First-principles data

formula; symmetry; case; theory; remark; indium-115 isotropic HFC constant [MHz]; b(¹¹⁵In) (A∥ = a + 2b) [MHz]
bixbyite indium(III) oxide; -; indium-site sodium, charge -1, spin 1/2, on the In site with 6 O at a mean 2.18 Å, about C1 symmetry, nucleus: In with 6 O at 2.08 to 2.40 Å, 2.4 Å from the atom with the most spin; HSE06; "this charge is never the stable one; the isotropic part lacks core polarization"; -218; 2.96
IGZO (InGaZnO4); P2/m; indium vacancy defect, Ga and Zn ordered in rows, charge 0, spin 1/2, on the In site with 6 O at a mean 2.19 Å, about C1 symmetry, nucleus: In with 6 O at 2.08 to 2.39 Å, 3.13 Å from the atom with the most spin; PBEsol on HSE06 geometries; "the state is in doubt; the isotropic part lacks core polarization"; -26.4; -0.38